Simulation summary

Within r²SCAN+U, Mg₂HfV₂O₆ (space group Pnma) is found to have a formation energy from the elements of -2.9 eV/atom. Within r²SCAN+rVV10, Ge₇SbTe₆ (space group R3̄) is found to have a formation energy from the elements of 0.0 eV/atom. Sr₂SbO₂(PO₄) (space group Cmc2₁) was studied in r2SCAN, where its formation energy from the elements equals -2.7 eV/atom. Ni₉ZnGa₈ (space group P3̄1m) was studied in r2SCAN, where its formation energy from the elements equals -0.4 eV/atom. Ge2MoN4 (space group Imma) was studied in r2SCAN, where its formation energy from the elements equals -0.1 eV/atom. antifluorite dicalcium stannide was studied in r²SCAN+rVV10, where its formation energy from the elements equals -0.8 eV/atom. Within r2SCAN, ordered Hf₀.₅Zr₀.₅O₂ (space group P1̄) is found to have a formation energy from the elements of -3.8 eV/atom. Within r²SCAN+U, mercuric molybdate (space group I4₁/a) is found to have a formation energy from the elements of -1.4 eV/atom. Within r²SCANh, Ni₂Mo₃O₁₁ (space group P1̄) is found to have a formation energy from the elements of -1.9 eV/atom. Y2Ge2O7 (space group P41212) was studied in HSE06, where its formation energy from the elements equals -2.7 eV/atom. Within r2SCAN, CoNi2Cu4 (space group I4/mmm) is found to have a formation energy from the elements of 0.0 eV/atom. Mn₂ZnC (space group P6₃/mmc) was studied in r2SCAN, where its formation energy from the elements equals -0.1 eV/atom.